| Formula | Case | Functional | Remark | Shift of the onset of the O K-edge absorption (relative to the same atom without the defect) [eV] | Shift of the centroid of the O K-edge absorption (relative to the same atom without the defect) [eV] |
|---|---|---|---|---|---|
| amorphous InGaZnO4 | O atom (neighbours Ga at 1.84 Å (which has 4 O), Ga at 1.84 Å (4 O), Zn at 2.03 Å (4 O); 3.77 Å from the defect) at an O vacancy (charge 0; the missing O was bonded to 1 In and 2 Ga; nearest metals Ga at 1.9 Å, In at 2.2 Å, Ga at 3.0 Å, In at 3.0 Å and Zn at 3.5 Å) | r2SCAN with half a core hole | such values missed their lab check; a learned potential made the glass; includes a lasting rearrangement of the glass | -0.25 | 0.02 |